Computed values

Within HSE06, MoBO3 (R-3c, no. 167) is found to have a volume of 10.0 Å³ per atom.
Ti5GeN4 (P63/mmc, no. 194) was studied in r2SCAN, where its ratio of the second-greatest to the greatest of the three principal plasma energies equals 0.93, its share of sunlight that a flat surface absorbs equals 32 %, its transmittance of daylight through a film 10 nm thick equals 32 %, its plasmonic quality −ε1/ε2 at 800 nm equals 1.09, its reflectance at 800 nm equals 78 % and its contrast of the reflectance between polarisations at 800 nm equals 4 points.
Within r2SCAN+U, Au4WO5 (I4, no. 79) is found to have a volume of 15.3 Å³ per atom.
FeCo3Si8 (Pm-3m, no. 221) was studied in r2SCAN, where its ratio of the second-greatest to the greatest of the three principal plasma energies equals 1, its share of sunlight that a flat surface absorbs equals 40 %, its transmittance of daylight through a film 10 nm thick equals 60 %, its plasmonic quality −ε1/ε2 at 633 nm equals 0.44, its reflectance at 633 nm equals 43 % and its contrast of the reflectance between polarisations at 633 nm equals 0 points.
Within r2SCAN, a (311)-oriented MgIr2O4 surface (Fd-3m, no. 227) (remark: may be polar) is found to have a surface energy of 1.60 J/m².
Ti4N3Cl2 (P-3m1, no. 164) was studied in vdW-DF3-opt2, where its net moment equals 0.00 μB per atom.
TiMo2Si6 (Fmmm) was studied in r2SCAN, where its net moment equals 0.00 μB per atom.
Within PBEsol, ZnGaAl (P3m1, no. 156) is found to have an energy of formation of 0.03 eV per atom.
majindeite (Mg2Mo3O8) was studied in r2SCAN, where its electronic permittivity by r2SCAN equals 5.52.
Within r2SCAN, TaMo8Fe (P4mm, no. 99) is found to have an energy of formation of 0.02 eV per atom.
ScHf2NbMo2C6 (R-3m) was studied in r2SCAN, where its net moment equals 0.00 μB per atom.
Within r2SCAN, Cu2CdGeSe3S (Cm, no. 8) is found to have an energy of formation of -0.44 eV per atom.